According to HSE06 hybrid DFT, rock-salt PbTe (space group Fm-3m) (+2.25% uniaxial strain along [110]) has a calculated VBM–CBM gap of 1.04 eV. In the lab, unstrained PbTe (cubic, Fm-3m) shows a band gap of 0.31 eV (298 K).